Calculated properties

RPBE//rev-vdW-DF2 gives the formation of 2 N* from surface-bound N2 on the (110) facet of Mo with CN already adsorbed at an areal density of 5.3 nm⁻² (1.12 nm² cell) (remark: the layer rearranges into a higher form than its reference, and a lower one may exist; any barrier to entering the layer is left out) an energy of the transition state relative to the gas-phase reactant of 0.96 eV.
RPBE//rev-vdW-DF2 predicts that the reaction Ru(EtCp)(dmpd)* → Ru(CH3C(CH)CHC(CH2)CH3)(EtCp)* + H* on Ru(0001) precovered with 1.3 (EtCp) per nm² (1.59 nm² cell, dmpd: 2,4-dimethylpentadienyl) (remark: the barrier may be too high, as the path starts above the reactants' lowest state; any barrier to entering the layer is left out) has an energy of the transition state relative to the gas-phase reactant of 2.66 eV.